Computed values

6H-perovskite Ba3CoIr2O9 by DFT (r2SCAN) → volume per atom 13 Å³/atom
SrGd2O4 (space group Pnma), He interstitial by DFT (r2SCAN) → binding energy of an extra helium atom to the host lattice -1.07 eV, V(host + one He atom) − V(host) 3.7 Å3, change in total magnetic moment of the cell on adding one He atom 0.00 Bohr magnetons
Cs2LiLuCl6 (space group Fm-3m) by hybrid DFT (HSE06) → computed smallest direct gap 6.76 eV
Bi12MnIn3O28 (space group P1) by hybrid DFT (HSE06) → computed energy band gap 1.0 eV
Mn5Rh (space group Cmmm) by DFT (r2SCAN) → volume per atom 14 Å³/atom
CaFe2O4-type CaGa2O4 by the study of doping limits (r2SCAN, against HSE06's band edges) → n-type pinning energy below the CBM 1.16 eV, E_F − E_V at the p-type doping limit 1.24 eV
Na3GaS3 (space group P21/c) by the study of doping limits (r2SCAN, against HSE06's band edges) → n-type pinning energy below the CBM 0.877 eV
Pd8Si (space group I4/mmm) by DFT (r2SCAN) → crystal density 11.16 g/cm³, energy above the convex hull of competing phases 83 meV/atom, cohesive energy 4.36 eV/atom, electronic density of states at the Fermi level N(E_F) 1.11 per eV per atom